DFT results

When Nb2GaC (niobium gallium carbide) [R3m, #160] is calculated with r2SCAN, the average Nb Bader charge is 1.23 e, the average Ga Bader charge is -0.64 e and the average C Bader charge is -1.82 e. When C10H7ClO [Pna21] is calculated with r2SCAN+rVV10, the average C Bader charge is 0.05 e, the average H Bader charge is 0.15 e, the average O Bader charge is -1.22 e and the average Cl Bader charge is -0.27 e. When La6Fe9Al5 [I4/mcm] is calculated with r2SCAN, the average La Bader charge is 0.96 e, the average Fe Bader charge is -0.54 e and the average Al Bader charge is -0.18 e. We ran r2SCAN+U on NbFeEuCaO6 [F-43m, #216] and found that its average Ca Bader charge is 1.66 e, its average Eu Bader charge is 1.74 e, its average Fe Bader charge is 1.92 e, its average Nb Bader charge is 2.82 e and its average O Bader charge is -1.36 e.